DFT results

DFT-r2SCAN run on molybdenum disilicide (I4/mmm, No. 139), single additional Mg atom, kick-out configuration on an Si site finished: magnetic moment of Mg = 0 μB, relaxation volume = 23.5 Å³, shortest Mg-Si distance = 2.60 Å, shortest Mg-Mo distance = 2.67 Å